non-crystalline ZrF₄, reaction Zr(OCH3)* + F* + Si(CH3)3(OCH3)(g) → Zr(OCH3)2* + SiF(CH3)3(g) at a top Zr atom (originally bonded to 6 F), A = 1.39 nm² per surface cell | HSE06-D3(BJ)//r2SCAN+rVV10 (remark: not checked against measurements; one site of one small amorphous model) | reaction energy of the ligand's uptake -0.39 eV